Calculated properties

HSE06@PBE run on SnC2O6 (space group C2), +2.25% shear strain between [001] and [010] finished: computed band gap Eg = 4.6 eV